[r2SCAN] orthorhombic Sc-Cu-Al compound ScCuAl4 (space group Cmcm, no. 63): interband ε2 (3 eV) = 20, interband ε2 (5 eV) = 7.3
[r2SCAN] orthorhombic W-Ni-Ir compound WNiIr (space group Imm2, no. 44): interband ε2 (3 eV) = 25, interband ε2 (5 eV) = 12
[r2SCAN] Cu5Zn (space group C2/m): interband ε2 (3 eV) = 6.0, interband ε2 (5 eV) = 6.7
[r2SCAN] Pd2Cu2AgAu2 (space group C2/m): interband ε2 (0.5 eV) = 81, interband ε2 (0.75 eV) = 34, interband ε2 (1 eV) = 21, interband ε2 (1.25 eV) = 19, interband ε2 (1.5 eV) = 18, interband ε2 (2 eV) = 14
[r2SCAN] tetragonal Zr-Au-In compound Zr5AuIn4 (space group P4/mmm, no. 123): interband ε2 (3 eV) = 15, interband ε2 (5 eV) = 12
[r2SCAN] YIrAl5 (space group P4/mmm): interband ε2 (3 eV) = 13, interband ε2 (5 eV) = 13
[r2SCAN] tetragonal FeCoP (iron cobalt phosphide) (space group P4/nmm, no. 129): interband ε2 (3 eV) = 18, interband ε2 (5 eV) = 8.2
[r2SCAN] LaTiSn3 (space group P63/mmc): interband ε2 (3 eV) = 16, interband ε2 (5 eV) = 10
[r2SCAN] monoclinic Ca3Rh2As4 (calcium rhodium arsenide) (space group C2/m, no. 12): interband ε2 (0.5 eV) = 39, interband ε2 (0.75 eV) = 34, interband ε2 (1 eV) = 29, interband ε2 (1.25 eV) = 23, interband ε2 (1.5 eV) = 20, interband ε2 (2 eV) = 14
[r2SCAN] HfAu4 (space group I4/m): interband ε2 (3 eV) = 18, interband ε2 (5 eV) = 8.9
[r2SCAN] Mg5AgAu6 (space group Immm): interband ε2 (3 eV) = 2.8, interband ε2 (5 eV) = 2.9
[r2SCAN] tetragonal CaPtZnGe2 (calcium platinum zinc germanide) (space group I-4m2, no. 119): interband ε2 (3 eV) = 17, interband ε2 (5 eV) = 7.2